rev-vdW-DF2 gives the reaction RuF5* + AlH2* → RuF4* + AlH2F* on Ru(0001) (remark: further bonds break past the saddle) a TS Ru···F distance (bond cleavage) of 2.02 Å, a length of the forming F-Al bond in the transition state of 2.47 Å, an abs(ν_imag) at the TS, rigid slab of 65 cm⁻¹, a Bader charge on the adsorbate in the transition state (net) of -0.76 e and a zero-point energy contribution to the forward activation barrier of -0.02 eV.